First-principles data

Q: What does G0W0+BSE give for h-boron nitride (P63/mmc, No. 194) (+1.5% shear strain between [0001] and [1-100])?
A: The binding energy Eb of the lowest-energy direct exciton is 0.847 eV, the lowest dipole-allowed exciton energy is 6.132 eV and the refractive index n at 589 nm with electron-hole interaction is 2.059.
Experiment gives unstrained BN (hBN, P63/mmc) an exciton binding energy of 149 meV, or 0.149 eV (single crystal, optical absorption and cathodoluminescence). Experiment gives unstrained BN (hexagonal (graphite-like), P63/mmc) a refractive index of 1.8 (300 K, infrared).

Task: estimate the HSE06+BSE result for monoclinic Ge2HfO7Sn (C2, No. 5).
Answer: binding energy Eb of the lowest-energy direct exciton 0.488 eV, lowest dipole-allowed exciton energy 3.652 eV and refractive index n at 589 nm with electron-hole interaction 2.256